{"compound": "La8Si5As", "space_group": "I-4", "system": "neutral Xe interstitial (Xe_i), 28 atoms per supercell", "method": "r2SCAN meta-GGA", "largest shift of a host atom [Å]": 3.297}
{"compound": "zinc blende ZnS", "system": "Ni substitutional on Zn (NiZn), 1/16 substitution", "method": "MVS", "net spin moment of the cell [μB]": 2.003, "largest spin moment on one atom [μB]": 1.330}
{"compound": "(100) InAu2 surface", "space_group": "Cmc21", "system": "slab thickness = 4.4 Å", "method": "vdW-DF-cx", "remark": "doubtful: the cells may differ in a second way, such as a distortion that only some of them made, so their differences needn't come from the stated change", "work function [eV]": 4.3}
{"compound": "CuKH2", "space_group": "I-42d", "system": "Mg substitutional on Cu (MgCu), 1/8 substitution", "method": "r2SCAN meta-GGA", "remark": "doubtful: the moment doesn't fit the electron count, so bands are partly filled on this k-mesh", "net spin moment of the cell [μB]": 0.704, "largest spin moment on one atom [μB]": 0.026}
{"compound": "PdF5", "space_group": "C2/c", "system": "neutral F self-interstitial (F_i), 36 atoms per supercell", "method": "rVV10", "density of states within about 0.4 eV of the Fermi level [states/eV per atom]": 0.797}
{"compound": "FeKS3", "space_group": "R-3m", "method": "r2SCAN meta-GGA", "volume [Å³/atom]": 21}
{"compound": "(11-20) Zn3Cd2S2Se3 surface", "space_group": "R3m", "system": "slab thickness = 8.0 Å", "method": "PET-OMAD-S (machine-learned potential)", "surface energy [J/m2]": 0.3}
{"compound": "BiLaRb2Se4", "space_group": "P2/m", "method": "r2SCAN meta-GGA", "lattice constant a [Å]": 7.606, "lattice constant b [Å]": 4.398, "lattice constant c [Å]": 8.362}
{"compound": "rock salt InP", "space_group": "Fm-3m", "system": "Pd substitutional on In (PdIn), 1/16 substitution", "method": "HSE06 hybrid DFT", "density of states within about 0.4 eV of the Fermi level [states/eV per atom]": 0.341}
{"compound": "Rb2TeCl2Br4", "space_group": "I4/m", "method": "r²SCAN+D4", "remark": "doubtful", "mean electron effective mass [m_e]": 0.45}
{"compound": "Co3Si", "space_group": "Cmcm", "method": "DFT (PBEsol)", "formation energy [eV/atom]": -0.4}
{"compound": "Au4CaP2", "space_group": "P42/mnm", "method": "HSE06 hybrid DFT", "remark": "doubtful: it includes the strain energy of another functional's geometry", "formation energy [eV/atom]": -0.3}
{"compound": "rhombohedral As2Te3", "system": "two-dimensional structure, 3-layer stack", "method": "rVV10", "ionization energy [eV]": 4.9}
{"compound": "chalcopyrite ZnSnP2", "space_group": "I-42d", "system": "W substituting for Sn, 1 in 8", "method": "DFT (PBEsol)", "calculated gap between filled and empty levels [eV]": 0.000}
{"compound": "chalcopyrite-type SnZnSb2", "system": "Si substitutional on Sn (SiSn), 1/8 substitution", "method": "HSE06 hybrid DFT", "remark": "doubtful: it includes the strain energy of another functional's geometry", "substitution energy [eV]": 0.5}
{"compound": "CsPbF3", "space_group": "R3c", "system": "neutral Pb vacancy, 30-atom cell, from the pure elements", "method": "SevenNet-0 (machine-learned potential)", "remark": "doubtful", "formation energy [eV]": 3.6}